MgSc$_{2}$N (P6$_{3}$/mmc, no. 194) by AM05 → D(E) averaged from about 0.2 eV below to about 0.2 eV above E$_{F}$ 0.991 states/eV per atom
RhPdO$_{2}$ delafossite, uniaxial [0001] strain of -0.8% by HSE06 hybrid DFT → D(E) averaged from about 0.2 eV below to about 0.2 eV above E$_{F}$ 0.090 states/eV per atom
HfNb$_{2}$P (Cmcm, no. 63), pressure: 20 GPa by BEEF-vdW → D(E) averaged from about 0.2 eV below to about 0.2 eV above E$_{F}$ 0.475 states/eV per atom
Ta$_{4}$GaGeC$_{2}$ (P-6m2, no. 187) by r2SCAN meta-GGA → D(E) averaged from about 0.2 eV below to about 0.2 eV above E$_{F}$ 0.350 states/eV per atom
SnSe (Pm-3m) by SCAN+rVV10 → D(E) averaged from about 0.2 eV below to about 0.2 eV above E$_{F}$ 0.481 states/eV per atom, mean magnitude of the group velocity on the Fermi surface 6.833 10⁵ m/s
η2-AlCu, +0.75% isotropic strain within the (001) plane by r2SCAN meta-GGA → D(E) averaged from about 0.2 eV below to about 0.2 eV above E$_{F}$ 0.197 states/eV per atom, ΔE vs. the undeformed cell 1.061 meV/atom, average in-plane stress (tensile positive) 1.787 GPa
Ca$_{2}$CoNi$_{3}$P$_{4}$ (P-4m2, no. 115) by DFT (PBEsol) → D(E) averaged from about 0.2 eV below to about 0.2 eV above E$_{F}$ 0.616 states/eV per atom, spin polarization ratio near the Fermi energy -16.44 %, largest on-site spin moment 0.792 μB
BaPd2Sb2 (I4/mmm), +3.6% uniaxial strain along [100] by DFT (PBEsol) → D(E) averaged from about 0.2 eV below to about 0.2 eV above E$_{F}$ 0.414 states/eV per atom, ΔE vs. the undeformed cell 9.438 meV/atom, uniaxial stress (tension positive) 3.479 GPa
Zr$_{2}$O (P-3m1, no. 164) by DFT (PBEsol) → D(E) averaged from about 0.2 eV below to about 0.2 eV above E$_{F}$ 0.335 states/eV per atom, mean magnitude of the group velocity on the Fermi surface 4.595 10⁵ m/s, Hill shear modulus 89.46 GPa, isotropic Young's modulus in the Voigt–Reuss–Hill (VRH) scheme 229.1 GPa, elastic tensor component C$_{11}$ 307.6 GPa, elastic tensor component C$_{12}$ 95.17 GPa
NaWF$_{6}$ (Fm-3m, no. 225) by DFT-LDA (remark: doubtful: the average over energy may be far from the value at the Fermi level itself, and can even change the other way) → D(E) averaged from about 0.2 eV below to about 0.2 eV above E$_{F}$ 1.803 states/eV per atom
YAu4Li2 (I4/mmm) by DFT (PBEsol) → D(E) averaged from about 0.2 eV below to about 0.2 eV above E$_{F}$ 0.458 states/eV per atom
Au$_{5}$Si$_{3}$ (P4/mmm, no. 123) by DFT (PBEsol) → D(E) averaged from about 0.2 eV below to about 0.2 eV above E$_{F}$ 0.379 states/eV per atom